Simulation summary

Within LAK on r2SCAN geometries, an O atom (bonded to 2 In and 1 Ga; 2.72 Å from the defect) at interstitial H (charge -1; as a hydroxyl; nearest metals Ga at 2.5 Å, Ga at 2.5 Å, Ga at 2.8 Å, Ga at 2.9 Å and In at 3.0 Å) in non-crystalline InGaZnO4 (remark: such values missed their lab check; a learned potential made the glass; metals trap two of the electrons, and in HSE06 such forms are almost never as stable as charge +1; includes a lasting rearrangement of the glass) is found to have a quadrupole coupling C_Q of ¹⁷O of 5.30 MHz.
the gas-phase dissociative electron attachment e⁻ + Al(MeCp)Me2 → Al(MeCp)Me + CH3⁻ was studied in B2GP-PLYP-D3(BJ)//ωB97X-D3(BJ) (remark: not checked against measurements), where its thermochemical threshold energy at 0 K equals 3.28 eV.
atomic F adsorbed on TiN(111), with a full layer of O in the places of the next N (coverage 1.08 per nm²) was studied in RPBE (remark: not checked against measurements; an idealized termination; a bond of the surface opens), where its adsorption energy (negative if bound) equals -5.07 eV and its adsorption energy (against half a free F2 molecule) equals -4.09 eV.
Within r2SCAN+rVV10//rev-vdW-DF2, the decomposition of surface-bound AlCl2 to surface-bound AlCl and chlorine adatom on Mo(111) (remark: this method puts whole depositions too far uphill) is found to have a reaction energy (each species adsorbed separately) of -0.34 eV.
Within RPBE//rev-vdW-DF2, the (001) facet of tetragonal WSi2 (tungsten silicide) (No. 139) (outer planes as cut: Si/W/Si/Si at depths of 0.0/1.3/2.6/3.9 Å, axes: 3.2 × 3.2 × 7.9 Å) (remark: not checked against measurements) is found to have a work function of 4.45 eV. Experimentally, WSi2 (I4/mmm) has a work function of 4.7 eV (approximate mid-value of reported values).
cubic Ru3Sn7 intermetallic (No. 229) (cell and coordinates from the r²SCAN meta-GGA) was studied in HSE06 + Boltzmann transport with a constant relaxation time (remark: the same calculation in r2SCAN missed its lab check on Hall coefficients for a constant mean free path), where its ordinary weak-field Hall coefficient at 295 K (negative if electron-like) equals 8.67 ×10⁻¹⁰ m³/C.
A surface Ta atom (bonded to 5 N, and to Cl of the adsorbate; 0.7 Å below the adsorbate-free surface's top heavy atom) beside intact adsorbed SiMe3Cl on adsorbate-free cubic-phase TaN(100) with structural distortion (surface coverage 0.65 nm⁻²) was studied in r2SCAN ΔSCF on r2SCAN+rVV10 geometries (remark: its lab check passed, but had no case like this; the thin slab distorts; the surface is metastable, as it has a lower form; the slab is probably too thin, so it may be 0.4 eV off; at best metastable, as a reacted form is lower), where its core-level Ta 4f7/2 binding-energy shift (relative to the substrate's own line) equals -0.04 eV, its initial-state part of the Ta 4f7/2 shift (relative to the substrate's own line) equals -0.13 eV and its final-state (screening) part of the Ta 4f7/2 shift (relative to the substrate's own line) equals 0.09 eV.
orthorhombic Sr3Tl5 intermetallic (No. 63) (structure optimized with r2SCAN, axes chosen so that c > a > b) was studied in r2SCAN with spin–orbit coupling + Boltzmann transport with a constant mean free path (remark: the same calculation in r2SCAN missed its lab check), where its apparent carrier density from the size of the mean Hall coefficient at 295 K equals 1.77 ×10²² cm⁻³ and its Hall mobility at 295 K per nm of mean free path equals 0.834 cm²/(V s).
Within B2GP-PLYP-D3(BJ)//ωB97X-D3(BJ), the gas-phase dissociation Ru(CO)3(CNMe) → Ru(CO)3 + CNMe (CNMe: methyl isocyanide) (remark: not checked against measurements) is found to have a bond dissociation energy at 0 K of 2.15 eV.
BN(C(CH3)(NCH3))(CH3) on Ru(10-15) was studied in rev-vdW-DF2 (remark: this method missed its lab check), where its formation energy (against BH3(g), NH3(g), CH4(g) and H2(g)) equals -0.03 eV.
the gas-phase reaction RuCpEt(CO)2 + H2O → RuEt(OH)(CO)2 + CpH was studied in PBE0-D3(BJ) (remark: not checked against measurements; the saddle lies below the separated products; the barrier from the reactants' complex may be much higher), where its activation enthalpy at 298 K (one step, from separated reactants) equals 126.8 kJ/mol and its activation entropy at 298 K and 1 bar (one step, from separated reactants) equals -147 J/(mol K).
Within r2SCAN + defect scattering theory, a vacant Al site in cubic RuAl intermetallic (No. 221) (remark: not checked against measurements; it's magnetic in only some functionals) is found to have a residual resistivity in the dilute limit of 9.04 μΩ cm per at.%.
gaseous Ti(OiPr)3 (name: triisopropoxotitanium) was studied in ωB97M-V without VV10//ωB97X-D3(BJ) (remark: not checked against measurements), where its mean static electronic polarizability equals 24.8 Å³.
the gas-phase dissociation iPrCp → C8H10 (SMILES CC(C)C1=CC=C[C]1) + H (parent molecule: isopropylcyclopentadienyl radical) was studied in ωB97M-V//ωB97X-D3(BJ) (remark: not checked against measurements), where its bond dissociation energy at 0 K equals 4.88 eV.
Si (Fd-3m) doped with 0.781 at.% substitutional Ga (3.9×10²⁰ cm⁻³) (periodic neutral impurities, r2SCAN lattice of the undoped host, spin-orbit coupling neglected) was studied in LAK on r2SCAN geometries (remark: not checked against measurements), where its shift of the valence band edge on doping (aligned at the host's cores) equals 0.093 eV, its spectral weight kept by the valence band edge equals 91 %, its share of the valence band edge on Ga equals 4.6 %, its shift of the conduction band edge on doping (aligned at the host's cores) equals 0.030 eV, its spectral weight kept by the conduction band edge equals 99 % and its share of the conduction band edge on Ga equals 0.5 %.
Within r²SCAN, an O atom (bonded to 1 In, 1 Ga and 1 Zn; 3.75 Å from the defect) at an O vacancy (charge +2; the missing O was bonded to 2 In and 2 Zn; nearest metals Zn at 1.8 Å, Zn at 2.1 Å, In at 2.3 Å, In at 2.7 Å and Ga at 3.3 Å) in amorphous In-Ga-Zn-O (In:Ga:Zn = 2:1:1) (remark: not checked against measurements; a learned potential made the glass; includes a lasting rearrangement of the glass; without the cell's charged background, about 0.2 eV higher per unit of positive charge; with the core hole its sign may differ) is found to have an initial-state O 1s binding-energy shift (relative to its element's mean in the defect-free film) of 0.07 eV and an initial-state O 1s binding-energy shift (relative to the same atom without the defect) of 0.20 eV.
gaseous SiMe2(CF3)⁻ (singlet, anion of: dimethyl(trifluoromethyl)silicon) was studied in ωB97X-D3(BJ), where its shortest Si-C distance (center to ligand) equals 1.940 Å, its longest Si-C distance (center to ligand) equals 1.991 Å, its smallest C-Si-C angle equals 95 degrees and its largest C-Si-C angle equals 99 degrees.
the gas-phase proton-transfer reaction TiF4 + H2O2 → Ti(OOH)F3 + HF was studied in transition-state theory with Eckart tunneling on PBE0-D3(BJ)//ωB97X-D3(BJ) (remark: the same calculation in ωB97M-V missed its lab check on rates), where its log10 of the rate constant in cm³ molecule⁻¹ s⁻¹ (100 °C, high-pressure limit) equals -18.1, its log10 of the rate constant in cm³ molecule⁻¹ s⁻¹ (200 °C, high-pressure limit) equals -17.3, its log10 of the rate constant in cm³ molecule⁻¹ s⁻¹ (300 °C, high-pressure limit) equals -16.7 and its log10 of the rate constant in cm³ molecule⁻¹ s⁻¹ (400 °C, high-pressure limit) equals -16.2.
the first intermediate in the aqueous cleavage of the Si-N bond of Si(NH2)2-NH in the ring Si(NH2)2NH(SiH2NH) (a cluster model of silicon nitride) by HF2⁻ (3 further explicit waters, etchant at 1 mol/L, associative path; at this point: adduct) was studied in ωB97M-V/SMD//B3LYP-D4, where its Si-N Wiberg bond order (bond to the leaving group) equals 0.72, its intrinsic atomic orbital charge on the central Si equals 1.77 e, its intrinsic atomic orbital charge on the leaving N equals -1.20 e and its Si-F Wiberg bond order (new bond) equals 0.48.
the gas-phase dissociative electron attachment e⁻ + SiEt(NMe2)3 → Si(NMe2)3 + C2H5⁻ was studied in B2GP-PLYP-D3(BJ)//ωB97X-D3(BJ) (remark: not checked against measurements), where its thermochemical threshold energy at 0 K equals 4.01 eV.
The (100) facet of cubic Ir (No. 225) (reconstruction not included) was studied in LDA on rescaled PBEsol geometries (remark: not checked against measurements), where its surface energy equals 3.45 J/m2.
Within B2GP-PLYP-D3(BJ)//ωB97X-D3(BJ), the electron-induced loss of a singly charged hydrogen cation from gas-phase PdH2 leaving neutral PdH and 2 free electrons (remark: not checked against measurements; a species has a lower, rearranged form) is found to have a thermochemical threshold energy at 0 K of 14.63 eV.
An O atom (bonded to 2 In and 1 Ga; 2.71 Å from the defect) at an O vacancy (charge +2; the missing O was bonded to 2 In and 1 Ga; nearest metals Ga at 2.2 Å, In at 2.5 Å, In at 2.6 Å, Ga at 3.1 Å and In at 3.4 Å) in amorphous In-Ga-Zn-O (In:Ga:Zn = 1:4:1) was studied in r²SCAN (remark: such values missed their lab check; a learned potential made the glass), where its quadrupole coupling C_Q of ¹⁷O equals 5.14 MHz and its field-gradient asymmetry η equals 0.54.
Within PBEsol ΔSCF on r2SCAN geometries, an O atom (bonded to 2 Si at 1.60 to 1.63 Å with an angle of 148°; 4.4 Å into the amorphous SiO2 from the electrode's outer plane) in a stack of metal-insulator-metal stack of amorphous HfO2 and amorphous SiO2 with TiN(001) electrodes (oxygen excess of 1.7 nm⁻²) (remark: atoms' shifts narrowly missed their lab check; one small model of the interface; the oxide's binding energies are probably too high) is found to have a core-level O 1s binding energy (from the Fermi level, calibrated to one measured line) of 533.11 eV.
Within LAK on r2SCAN geometries, an O atom (bonded to 1 Ga and 3 Zn at 1.87 to 2.14 Å) in amorphous Ga-Zn oxide (Ga:Zn = 1:2) (defect-free, quenched sample 1) (remark: such values missed their lab check; a learned potential made the glass) is found to have a quadrupole coupling C_Q of ¹⁷O of 3.13 MHz.
A free-standing 1.38 nm thick (111) film of Al (Fm-3m) (6 atomic layers, 300 K, current along [1-21]) was studied in PBEsol on rescaled r2SCAN geometries (remark: not checked against measurements), where its ballistic conductance per width equals 25.5 G₀/nm, its ballistic conductance per cross-sectional area equals 1.42 ×10¹⁵ S/m², its ratio to the bulk's ballistic conductance per area equals 0.946 and its ratio to the bulk's conductivity (at the same constant relaxation time) equals 0.785.
Within CCSD(T)//ωB97X-D3(BJ), the gas-phase abstraction reaction of H atoms with CrO2Cl2 to give CrO2Cl and HCl (remark: the same calculation in ωB97M-V missed its lab check on transition metals' reaction enthalpies; a large T1 diagnostic) is found to have a reaction enthalpy at 298 K of -142.0 kJ/mol.
the gas-phase dissociation IrCp(CO)(CNMe)⁺ → IrCp(CO)⁺ + CNMe (CNMe: methyl isocyanide) was studied in ωB97M-V//ωB97X-D3(BJ) (remark: not checked against measurements; far from the other functionals), where its dissociation energy at 0 K equals 3.28 eV.
Within TASK on r2SCAN geometries, P-doped SiGe (F-43m, 8.7×10²⁰ cm⁻³, 3.7% of Ge sites substituted) (ordered alloy, periodic dopants in charge state q = 0, undoped lattice parameters from r2SCAN, w/o SOC) (remark: not checked against measurements) is found to have a shift of the valence band edge on doping (aligned at the host's cores) of -0.069 eV, a spectral weight kept by the valence band edge of 98 %, a share of the valence band edge on P of 1.1 %, a shift of the conduction band edge on doping (aligned at the host's cores) of -0.106 eV, a spectral weight kept by the conduction band edge of 96 % and a share of the conduction band edge on P of 4.4 %.
Within DD-r2SCAN, As on Hf's site in monoclinic HfO2 (P21/c) (net spin 1 μB at charge -4 and 0 μB at charge -5) (remark: it has rearranged away from the named sites; one charge is never the lowest (negative U)) is found to have a transition level above valence band (-4/-5) of 5.11 eV and a transition level below conduction band (-4/-5) of 1.47 eV.
One H2O molecule in low-density a-SiO2 (at rest in the lowest-energy site of one cell, centered 3.02 Å from the nearest atom of the pristine glass, shortest contact H–O 2.21 Å) was studied in r2SCAN+rVV10 (remark: the glass is a bond-switching model), where its Bader charge of the molecule equals 0.00 e, its longest bond length in the molecule equals 0.969 Å, its largest displacement of an atom of the glass equals 0.11 Å and its strain energy of the glass equals 0.03 eV.
Within r2SCAN+rVV10, the reaction HfCp2Cl2 → Hf(C5H5)2Cl* + Cl* (HfCp2Cl2 = dichlorobis(cyclopentadienyl)hafnium) on hydroxylated m-ZrO2(-111), bridging OH coverage 4.5 nm⁻² (in-plane cell area 1.33 nm²) (remark: not checked against measurements) is found to have a reaction energy (from the separated reactants to the adsorbed products, with the surface annealed) of -1.95 eV.